First-principles data

N in place of one Ti atom 4.7 Å below the Si-terminated C54-TiSi2(111) surface, axes a < b < c, N relaxes off the site by BEEF-vdW on rescaled rev-vdW-DF2 geometries (remark: the same calculation in rev-vdW-DF2 missed its lab check on pure metals; the clean surface is partly reconstructed) → formation energy of substitutional N at the Ti site relative to NH3(g) − 3/2 H2(g) and Ti(s) 4.57 eV
atomic Cl adsorbed on hydroxylated monoclinic HfO2(-111), with 2.3 terminal OH and 2.3 bridging OH per nm², adsorbate loading of 0.76 per nm² by ωB97M-V//r2SCAN+rVV10 (remark: not checked against measurements) → ΔE_ads (negative means binding) -0.91 eV, adsorption energy using one-half the total energy of free Cl2 as the zero 0.34 eV
the reaction Al(CH3)Cl* → AlCl* + CH3* on Al/Ir-terminated IrAl(110) by optB88-vdW//rev-vdW-DF2 (remark: the same calculation in rev-vdW-DF2 missed its lab check; no saddle was found on the path) → forward barrier on the proposed reaction coordinate, measured from the adsorbed reactant 0.49 eV
amorphous In-Ga-Zn oxide (In:Ga:Zn = 2:1:1), In atom (bonded to 5 O at 2.09 to 2.36 Å), defect-free, quenched sample 3 by HSE06 on r2SCAN geometries (remark: such values missed their lab check, which had only other elements; a learned potential made the glass) → ¹¹⁵In NQCC (C_Q) -158 MHz
gas-phase dissociation AlMe(NH2)2 → AlMe(NH2) + NH2 by B2GP-PLYP-D3(BJ)//ωB97X-D3(BJ) (remark: not checked against measurements) → dissociation energy at 0 K 4.57 eV
adsorbed layer of B atoms on W(110), A = 1.14 nm² by optB88-vdW//rev-vdW-DF2 (remark: lies above a mixture of thinner and denser layers in rev-vdW-DF2) → E_f per adsorbate at 2.6 nm⁻² (average, referenced to BH3(g) and H2(g)) -1.30 eV, E_f per adsorbate at 10.5 nm⁻² (average, referenced to BH3(g) and H2(g)) -1.34 eV, E_f per adsorbate at 14.1 nm⁻² (average, referenced to BH3(g) and H2(g)) -1.29 eV, E_f per adsorbate at 22.0 nm⁻² (average, referenced to BH3(g) and H2(g)) -1.25 eV
V_O with added S near the a-Al2O3/a-InGa3Zn2O8 interface, distance from interface 1 into the amorphous Al2O3: 0.7 Å by HSE06 hybrid DFT (remark: one site in one model; not checked against measurements) → sulfur binding energy (positive when bound, relative to the free atom) for a charge-conserving reaction at q = 0 5.26 eV
an O vacancy in amorphous InGaZnO4 of low density (4.75 g/cm³), 168-atom sample no. 4 by DD-PBE0 + transition-state theory with r2SCAN prefactors (remark: a learned potential made the glass; not checked against measurements; corrected for the glass's own relaxation) → log10 D (cm²/s) at 100 °C, E_F at the CBM, with trapping in charge state 0 -40.9, log10 D (cm²/s) at 200 °C, E_F at the CBM, with trapping in charge state 0 -32.4, log10 D (cm²/s) at 300 °C, E_F at the CBM, with trapping in charge state 0 -26.9, log10 D (cm²/s) at 400 °C, E_F at the CBM, with trapping in charge state 0 -23.1
Hf(MeCp)2Me(OMe) adsorbed on β-Si3N4(0001) with 6.0 NH2 and 6.0 NH per nm², coverage 0.67 per nm², intact by RPBE-D3//r2SCAN+rVV10 (remark: not checked against measurements) → ΔE_ads (negative means binding) -0.81 eV
gaseous ScCl2(SMe), name: dichloro(methanethiolato)scandium by ωB97X-D3(BJ) → ZPE 1.137 eV, harmonic frequency of the softest vibrational mode 51 cm^-1, maximum harmonic wavenumber ν̃_max 3178 cm^-1
gas-phase reaction SeHCl → Se + HCl by CCSD(T)//ωB97M-V (remark: not checked against measurements; the products need a change of spin) → one-step activation enthalpy at 298 K 194.9 kJ/mol
reaction Cu(acac)2(g) + 2 [AlI3]2(g) + 4 H2(g) → CuAl2(s) + 2 Al(acac)I2(g) + 8 HI(g), acac: acetylacetonate by optB88-vdW//rev-vdW-DF2 (remark: this method missed its lab check, putting depositions too far uphill) → reaction energy (electronic) 3.90 eV, free energy change of the reaction at 200 °C, 1 bar of each gas 1.52 eV, free energy change of the reaction at 300 °C, 1 bar of each gas 1.08 eV, free energy change of the reaction at 400 °C, 1 bar of each gas 0.65 eV
the reaction CH3C(C)C(CH2)CH3* + O* → CH3C(CH2)C(C)CH2* + OH* on Ru(10-15) by optB88-vdW//rev-vdW-DF2 (remark: the same calculation in rev-vdW-DF2 missed its lab check) → activation barrier from reactants adsorbed at infinite separation 1.30 eV
In-Ga-Zn oxide (amorphous, 2:1:2 metal atomic ratio), O vacancy (charge +1; the missing O was bonded to 2 In and 2 Zn; nearest metals In at 2.3 Å, In at 2.3 Å, Zn at 2.7 Å, Zn at 3.1 Å and In at 3.7 Å) by r2SCAN meta-GGA (remark: not checked against measurements; a learned potential made the glass; it may ionize in a larger cell; this form is never the stable one in HSE06) → second-moment width √M_2 of the full In, Ga and H ESR hyperfine envelope 379.6 mT, rms width of the whole ESR spectrum from In, Ga and H hyperfine coupling with the dominant nucleus omitted 55.6 mT, PR_spin (fraction of cell, ≈160 atoms) 0.069
the gas-phase reaction Bi(OMe)3 + H2O → Bi(OH)(OMe)2 + MeOH by ωB97M(2)//PBE0-D3(BJ) (remark: not checked against measurements; the barrier from the reactants' complex may be much higher) → one-step activation enthalpy at 298 K relative to the separated reactants 19.1 kJ/mol
reaction Ni(tmeda)Cl* → NiCl* + tmeda* on Si-terminated NiSi2(111), tmeda: tetramethylethylenediamine by r2SCAN+rVV10//rev-vdW-DF2 (remark: this method puts whole depositions too far uphill) → Δ_rE for separately adsorbed species -0.19 eV